First-principles data

[DFT (LDA)] InAlN2 (I-42d): volume = 12.5 Å³ per atom